DFT-r2SCAN predicts that the (101) Ge5Te2S8 surface (I-4) (remark: may be polar) has a surface energy of 0.5 J m-2.

DFT-r2SCAN gives the (01-15) YZrCu2As3 surface (R3m) a surface energy of 0.7 J m-2.